When La<sub>2</sub>Y<sub>4</sub>Ge<sub>3</sub>O<sub>2</sub> in I4/mmm, tetragonal is calculated with r2SCAN, the electrons per atom (filled shells, La 5d) is 1.9, the band centre from the Fermi level (filled shells, La 5d) is -1.92 eV, the electrons per atom (filled shells, La 4f) is 0.1, the band centre from the Fermi level (filled shells, La 4f) is -1.61 eV, the electrons per atom (filled shells, Y 4d) is 1.8 and the band centre from the Fermi level (filled shells, Y 4d) is -3.11 eV. When Nb<sub>2</sub>Co<sub>3</sub>Pt<sub>2</sub> in C2/m, monoclinic is calculated with r2SCAN, the states at Fermi level with spin-orbit coupling is 0.65 per eV per atom and the cohesive energy with spin-orbit coupling is 5.58 eV/atom. When Ba2SrMoO6 in P21/c is calculated with r2SCAN, the bulk over shear modulus is 2.99, the longitudinal sound speed is 5.26 km/s, the transverse sound speed is 2.53 km/s, the mean sound speed is 2.84 km/s, the Debye temperature is 337 K and the minimum lattice thermal conductivity is 0.91 W/(m K). We ran r2SCAN+rVV10 on C8H20BiCuI5N in P-1 and found that its electrons per atom (filled shells, N 2p) is 2.5, its band centre from the valence band top (filled shells, N 2p) is -7.05 eV, its electrons per atom (filled shells, H 1s) is 0.6, its band centre from the valence band top (filled shells, H 1s) is -5.79 eV, its electrons per atom (filled shells, Bi 6s) is 2.0 and its band centre from the valence band top (filled shells, Bi 6s) is -10.87 eV. We ran r2SCAN on TiPd<sub>6</sub>Cu<sub>2</sub> in C2/m, monoclinic and found that its energy of formation is -0.33 eV/atom. When LaYSc<sub>2</sub> in Fm-3m, cubic is calculated with r2SCAN, the energy of formation is 0.08 eV/atom. We ran r2SCAN on Sc<sub>3</sub>Rh<sub>2</sub>In<sub>4</sub> in P-6, hexagonal and found that its plasma frequency is 2.51 eV, its rms Fermi velocity is 3.28 ×10⁵ m/s, its resistivity times mean free path is 26.8 ×10⁻¹⁶ Ω m², its lowest plasma frequency is 1.92 eV, its highest plasma frequency is 3.41 eV and its resistivity times mean free path along best axis is 13.8 ×10⁻¹⁶ Ω m². When SrPt<sub>3</sub>Ge<sub>2</sub> in P6<sub>3</sub>/mmc, hexagonal is calculated with r2SCAN, the colour CIELAB (L*) is 79, the colour CIELAB (a*) is -2, the colour CIELAB (b*) is 11 and the colour CIELAB (C*) is 12.